Calculated properties

DFT (r2SCAN) predicts that Ba2IrCuGa6 (R-3m) has an absorption of a small sphere in water (400 to 700 nm) of 17 μm²/μm³ and an absorption of a small sphere in water (700 to 1350 nm) of 5.6 μm²/μm³.